| formula | symmetry | case | theory | remark | substitution energy [eV] |
|---|---|---|---|---|---|
| GaAl5P3As3 | P1 | Se substituting for As (site 2 of 3), 1 in 6 | SevenNet-0 (machine-learned potential) | - | -0.44 |
| YSc₂N₃ | #12 | O(N) center (site 1 of 2), 1 in 15 | MS2 | doubtful: it includes the strain energy of another functional's geometry | -3.30 |
| TaVC₂ | #166 | Ti(Ta) center, 1 in 7 | SevenNet-l3i5 (machine-learned potential) | - | -0.94 |
| HfZrN | Pmn21 | O substituting for N, 1 in 8 | MACE-MPA-0 (machine-learned potential) | - | -1.59 |